{"formula": "Ru2SrO6", "sg": "P-31m", "case": "ε_biax = +1.6% in the (10-10) plane", "xc": "r²SCAN", "volume per atom [A^3/atom]": 13.8}
{"formula": "TiNH", "sg": "F-43m", "case": "in the unit cell of ZrNH", "xc": "GLLB-SC", "theoretical electronic band gap [eV]": 1.39}
{"formula": "Gd2Si2O7", "sg": "C2/m", "case": "at 20 gigapascals", "xc": "BEEF-vdW", "net magnetization [μ_B/atom]": 1.27}
{"formula": "RuSrP", "sg": "P4/nmm", "case": "ε_biax = -0.8% in the (001) plane", "xc": "PBEsol", "remark": "without LO-TO splitting", "highest-frequency Γ mode without LO–TO splitting [cm^-1]": 375}
{"formula": "PdTiGeSi", "sg": "Pmn21", "xc": "optPBE-vdW", "ΔH_f [eV/atom]": -0.38}
{"formula": "In4IrCoSr2", "sg": "Amm2", "xc": "HSE06", "theoretical electronic band gap [eV]": 0.00}
{"formula": "Ti2Sc2O7", "sg": "C2/m", "case": "in the unit cell of Sc2Si2O7", "xc": "PBE0", "theoretical direct band gap [eV]": 6.203}
{"formula": "KHBr2", "sg": "I4/mcm", "xc": "SevenNet-0 (machine-learned potential)", "C44 [GPa]": 1.66, "ν_VRH": 0.295, "v_L (polycrystal) [km/s]": 2.175, "aggregate shear-wave velocity V_S [km/s]": 1.173, "elastic Debye temperature θ_D [K]": 125.0}